First-principles data

Au5 In1 Y4(1 1 0) surface in P4/mmm, t_film = 10.0 Å by HSE06 → density of states within about 0.2 eV of the Fermi level 0.607 states/eV per atom
Fe3Co3Ni in I4mm, (110) surface, 5.2 Å film by r2SCAN → density of states within about 0.2 eV of the Fermi level 0.804 states/eV per atom, spin polarisation near the Fermi level -65.01 %, largest spin moment on one atom 3.201 μB
Ni4 Pd1, (110)-oriented film, thickness ≈ 9 Å, indexed as {100} in the underlying cubic cell, Pt substituted for the outermost Pd by r2SCAN → density of states within about 0.2 eV of the Fermi level 1.230 states/eV per atom, spin polarisation near the Fermi level -73.65 %, largest spin moment on one atom 0.869 μB
SrRhGa3 in I4mm by mBEEF → density of states within about 0.2 eV of the Fermi level 0.510 states/eV per atom
Al1 Pt2 Si1 Zn4, (11-20)-oriented film, ~10 Å thick, indexed on the ordered crystal's axes by HSE06 (remark: doubtful) → density of states within about 0.2 eV of the Fermi level 0.203 states/eV per atom
Ba5 Ca1(10-10) surface in P-62m, t_film = 6.4 Å by r2SCAN+SOC (remark: doubtful: the cells may differ in a second way, such as a distortion that only some of them made, so their differences needn't come from the stated change) → density of states within about 0.2 eV of the Fermi level 1.835 states/eV per atom
Mg2RhSi in P63/mmc, (10-10) surface, 10.8 Å film by HISS (remark: doubtful) → density of states within about 0.2 eV of the Fermi level 0.309 states/eV per atom
Bi1 Ge2 Hf1 O8, (100)-oriented film, thickness t ≈ 10 Å by r2SCAN → density of states within about 0.2 eV of the Fermi level 0.201 states/eV per atom
Co1 W1(10-10) surface in P6_3/mmc, t_film = 4.1 Å by HSE06 → density of states within about 0.2 eV of the Fermi level 0.726 states/eV per atom
Co2ZnSn4 in R-3m, (10-11) surface, 10.8 Å film by r2SCAN+rVV10 → density of states within about 0.2 eV of the Fermi level 0.651 states/eV per atom
V8AlGe2 in C2/m, (110) surface, 7.9 Å film by HSE06 → density of states within about 0.2 eV of the Fermi level 0.559 states/eV per atom
S1 Sc3 Se2(0 0 1) surface in Immm, t_film = 22.8 Å by HISS → density of states within about 0.2 eV of the Fermi level 0.356 states/eV per atom
Rh2 W1(0 0 1) surface in I4_1/amd, t_film = 17.2 Å by PBEsol → density of states within about 0.2 eV of the Fermi level 0.750 states/eV per atom
Pt2 Sc1 Zn1 in P6_3/mmc by r2SCAN → density of states within about 0.2 eV of the Fermi level 0.389 states/eV per atom
AgCu5Zn4 in P4/mmm, (101) surface, 5.7 Å film by PBEsol (remark: doubtful: the k-mesh, or the interpolation on it, may be too coarse) → density of states within about 0.2 eV of the Fermi level 0.354 states/eV per atom
Mg3 Pd2 Pt1 in P4/mmm by r2SCAN+SOC → density of states within about 0.2 eV of the Fermi level 0.240 states/eV per atom
Ga1 La1 Pd2(10-10) surface in R-3m, t_film = 7.6 Å by HISS → density of states within about 0.2 eV of the Fermi level 0.514 states/eV per atom
Cr1 P4 in C2/c by PBEsol → density of states within about 0.2 eV of the Fermi level 0.177 states/eV per atom
ScPdAuZn in F-43m, (110) surface, 13.5 Å film by HISS+SOC → density of states within about 0.2 eV of the Fermi level 0.391 states/eV per atom
Ca3 Mg4 in I4/mmm by r2SCAN-L (remark: doubtful) → density of states within about 0.2 eV of the Fermi level 0.556 states/eV per atom
C1 Ta1 Zr1(1 1 0) surface in C2/m, t_film = 6.1 Å by SG4 → density of states within about 0.2 eV of the Fermi level 0.961 states/eV per atom
P1 Sc2 Te2 in R-3m, 2D sheet, N = 3 layers by r2SCAN-L → density of states within about 0.2 eV of the Fermi level 0.503 states/eV per atom
Co1 Ni1 Pt2(1 1 0) surface in Pmm2, t_film = 8.6 Å by PBEsol → density of states within about 0.2 eV of the Fermi level 1.188 states/eV per atom, spin polarisation near the Fermi level -56.90 %, largest spin moment on one atom 1.994 μB
Ag5Al in P-62m, (10-10) surface, 17.1 Å film by r2SCAN-L → density of states within about 0.2 eV of the Fermi level 0.313 states/eV per atom